* Sc2As (P4/nmm, #129): r²SCAN volume 19.8 Å³/atom